{"compound": "alpha-quartz silicon(IV) oxide", "space_group": "P3₂21", "system": "F-P pair (F_O–P_Si), charge 0, C1 symmetry, local vibrational mode: the 3rd highest of 3, mostly of atoms other than the defect's P and F, in a phonon gap", "method": "RPBE at r2SCAN's lattice", "remark": "its lab check passed, but had no case like this", "harmonic frequency [cm^-1]": 878}
{"compound": "(2×1)-reconstructed Si(100) surface with each dimer atom capped by a single H", "system": "band of the bend of SiH bonded to three Si (2 modes per cell) at the reacting site before the step Si-H* + SiMe3(NMe2) → Si-SiMe3* + HNMe2, 1.2 nm² supercell", "method": "r2SCAN+rVV10", "harmonic vibrational frequency (intensity-weighted average) [cm^-1]": 619, "harmonic wavenumber after deuteration (H → D) [cm^-1]": 458}